{"compound": "calcium tellurate", "space_group": "P2/c, #13", "method": "DFT-r2SCAN", "formation energy per atom [eV per atom]": -2.0}
{"compound": "Mo31O45(TeO3)", "space_group": "R3", "method": "r2SCAN+U", "formation energy per atom [eV per atom]": -1.9}
{"compound": "Al₁₅MoO₃₂Sn₈", "space_group": "P1, #1", "method": "DFT-r2SCAN", "formation energy per atom [eV per atom]": -2.6}
{"compound": "Ba2PrTaO6", "space_group": "R-3", "method": "DFT-r2SCAN", "formation energy per atom [eV per atom]": -3.4}
{"compound": "MgHfIn2", "space_group": "P4/mmm", "method": "DFT-r2SCAN", "formation energy per atom [eV per atom]": -0.2}
{"compound": "Ge₇O₃₂WZr₈", "space_group": "I-4, #82", "method": "DFT-HSE06", "formation energy per atom [eV per atom]": -2.6}
{"compound": "YCr(BO3)2", "space_group": "R-3", "method": "r2SCAN+U+rVV10", "formation energy per atom [eV per atom]": -3.0}
{"compound": "In₂Mg₃Se₆", "space_group": "R-3m, #166", "method": "r2SCAN+rVV10", "formation energy per atom [eV per atom]": -1.1}
{"compound": "C₅NbZr₅", "space_group": "C2/m, #12", "method": "DFT-PBEsol", "formation energy per atom [eV per atom]": -0.8}
{"compound": "PbTb₂Te₄", "space_group": "Pnma, #62", "method": "r2SCAN+rVV10", "formation energy per atom [eV per atom]": -1.3}
{"compound": "rhombohedral AlBiO₃", "method": "rev-vdW-DF2", "formation energy per atom [eV per atom]": -2.3}
{"compound": "S₃V", "space_group": "P2₁/m, #11", "method": "r2SCAN+D4", "formation energy per atom [eV per atom]": -0.8}
{"compound": "O₄₀SnSr₂₄Ti₇", "space_group": "I-4m2, #119", "method": "r2SCANh", "formation energy per atom [eV per atom]": -3.1}
{"compound": "BiErO₆Sr₂", "space_group": "P2₁/c, #14", "method": "DFT-r2SCAN", "formation energy per atom [eV per atom]": -2.7}
{"compound": "Ag₂Ga₂HfZr", "space_group": "P-6m2, #187", "method": "DFT-r2SCAN", "formation energy per atom [eV per atom]": -0.3}
{"compound": "Bi₂S₄Si", "space_group": "R-3m, #166", "method": "HSE06+D3", "formation energy per atom [eV per atom]": -0.2}